r²SCAN predicts that the (14-50) surface of BaGeF6 (space group R-3) (ending in F (out of BaGeF2) over half a plane of F, half a plane of F, BaGeF (out of BaGeF2) and 2 F, from the bulk band edges) has an ionization energy of 9.75 eV.